[HSE06 hybrid DFT] IrCoGe2 in Fm-3m (remark: doubtful: it includes the strain energy of another functional's geometry): ΔHf = -0.17 eV per atom
[DFT (PBEsol)] IrLaAs₂ in R-3m, no. 166: Voigt–Reuss–Hill shear modulus = 65.12 GPa, Hill Young's modulus EH = 166.8 GPa, elastic modulus C11 = 253.4 GPa, elastic modulus C12 = 87.93 GPa, elastic modulus C13 = 85.73 GPa, elastic modulus C33 = 150.2 GPa
[r2SCAN meta-GGA] Ag₃AlCu₁₂ in Immm, no. 71: cell volume per atom = 12.8 Å^3/atom
[DFT (PBEsol)] Mn₂SrF₆ in C2/m, no. 12 (remark: not the ground state; without LO-TO splitting): highest phonon wavenumber at q = 0 (without LO–TO splitting) = 434 1/cm
[r2SCAN meta-GGA] CsBrF₂ in P6₃/mmc, no. 194: ΔHf = -1.95 eV per atom
[HSE06 hybrid DFT] AcGaF6 in R-3m, (11-20) surface, 7.1 Å film: calculated VBM–CBM gap = 8.45 eV
[mBEEF] Al₂Ga₄PAs₅ in Pm, no. 6, V_As× (site 5 of 5), relative to the pure elements, supercell of 24 atoms (remark: doubtful: it includes the strain energy of another functional's geometry): defect formation energy = 4.40 eV
[DFT-LDA] MgNaRbO₂, (001) thin film, ≈9-Å-thick layer with the outermost Rb substituted by Cs, indices in the ordered crystal's lattice basis: electron affinity = 1.92 eV